Calculated properties

| crystal | system | method | remark | nuclear quadrupole interaction constant C_Q(¹¹⁵In) [MHz] | electric field gradient asymmetry parameter |
|---|---|---|---|---|---|
| amorphous InGaZnO4 (cooled at 3 K/ps) | In atom (bonded to 6 O at 2.12 to 2.49 Å), defect-free, quenched sample 4 | r²SCAN | such values missed their lab check, which had only other elements; a learned potential made the glass; the sign means little, as η is near 1 | -144 | 0.96 |